formula & symmetry & case & method & remark & ⁶⁹Ga quadrupolar coupling constant C$_Q$ [MHz] & integrated spin magnetization in the atom's Voronoi volume [electrons] \\
\hline
wurtzite GaN & P63mc & Cr on Ga's site, charge -1, spin 2, about C3v symmetry, nucleus: Ga with 4 N at 1.92 to 1.97 Å, 3.17 Å from the atom with the most spin, mean of 3 alike & PBEsol on HSE06 geometries & - & -8.67 & 0.014 \\
β-gallia & C2/m & complex of C replacing O and S replacing O, charge +1, spin 1/2, on the O site with 3 Ga at a mean 1.91 Å and the O site with 3 Ga at a mean 1.91 Å, about C1 symmetry, nucleus: Ga with 3 O at 1.82 to 1.88 Å and 1 C at 1.94 Å, 1.94 Å from the atom with the most spin & PBEsol on HSE06 geometries & this charge is never the stable one & -30.2 & 0.011 \\